Calculated properties

formula; symmetry; case; theory; remark; result
BaAl2ZrO6; R-3, no. 148; -; TASK; -; "strong-absorption edge at α = 10 × 10⁴ cm⁻¹ 6.403 eV; reflectivity at 589 nm 6.732 %; real part of the complex refractive index at 589 nm 1.701; k (589 nm) 0.000; real part of the complex refractive index at 193 nm 2.249; k (193 nm) 0.161"
ordered Hf0.25Zr0.75CoPtIn; P-43m, no. 215; spins tetrahedral; DFT-LDA; doubtful; ΔE with respect to the parallel-spin start 13.77 meV per Co atom
NbGe7C8; P3m1; on the lattice of NbSi7C8; GGA-PBEsol; -; "reflectivity at 589 nm 27.85 %; real part of the complex refractive index at 589 nm 3.216; k (589 nm) 0.236; real part of the complex refractive index at 193 nm 3.923; k (193 nm) 1.966"
Sn3SiC2; P1; at 5 GPa; GGA-PBEsol; -; density of electronic states g(E) within roughly 0.2 eV on either side of the Fermi level 0.190 states/eV per atom